First-principles data

We ran LAK on AgCuNi4Te8 (F-43m, No. 216) (remark: doubtful: it includes the strain energy of another functional's geometry) and found that its alloy formation enthalpy from the Fd-3m parent compounds Ni2AgTe4 and Ni2CuTe4 is 6.787 meV per atom.